Computed values

AuRbC₄ (R-3m) by r2SCAN+rVV10, from the optical spectrum → Drude plasma energy ħω_p 3.52 eV
ScZnGa (P63mc) by r2SCAN+rVV10, from the optical spectrum → Drude plasma energy ħω_p 2.50 eV
InSbTe₂ (I4₁/amd) by r2SCAN, from the optical spectrum → Drude plasma energy ħω_p 4.18 eV
LuSe2S (Cmcm), wavelength: 633, thickness: 10 by r2SCAN, from the optical spectrum → Drude plasma energy ħω_p 7.28 eV
SrHgI (P4/nmm) by r2SCAN+rVV10, from the optical spectrum → Drude plasma energy ħω_p 3.43 eV
ThAsTe (P4/nmm) by r2SCAN+rVV10, from the optical spectrum → Drude plasma energy ħω_p 4.49 eV
GaIn₄Pd₅ (P4/mmm) by r2SCAN, from the optical spectrum → Drude plasma energy ħω_p 7.24 eV
AlCu₃ (I4/mmm), wavelength: 2480, thickness: 10 by r2SCAN, from the optical spectrum → Drude plasma energy ħω_p 8.73 eV